Computed values

| crystal | space group | system | functional | remark | result |
|---|---|---|---|---|---|
| Si(001)-(2×1):H with one Sn atom immediately below the reaction site, which is itself not part of the H coverage | - | reaction SiH2Cl2(g) → SiH2Cl* + Cl* (dissociative adsorption) at the two atoms of one dimer (bare Si and bare Si), 2.36 nm² cell | RPBE//r2SCAN+rVV10 | r2SCAN+rVV10 missed its lab check on barriers | activation barrier from the adsorbed state 0.10 eV; transition-state energy relative to the separated reactants 0.21 eV; reverse barrier 1.81 eV; Ea,overall (largest energy increase from any state to a later one) 0.21 eV |
| 4H-silicon carbide | P6_3mc, no. 186 | carbon divacancy, on the quasi-cubic site of C and the quasi-cubic site of C, net spin 1 μB at charge +1 and 0 μB at charge 0 | HSE06 hybrid DFT | such values missed their lab check | Franck–Condon energy EFC in final charge state +1, from the ground-state geometry of initial charge state 0 0.47 eV; SHR in charge state +1, from the geometry of charge state 0 9.1; effective phonon energy at charge +1, +1/0 configuration coordinate 45 meV; Franck–Condon energy EFC in final charge state 0, from the ground-state geometry of initial charge state +1 0.50 eV; SHR in charge state 0, from the geometry of charge state +1 8.9; effective phonon energy at charge 0, +1/0 configuration coordinate 51 meV |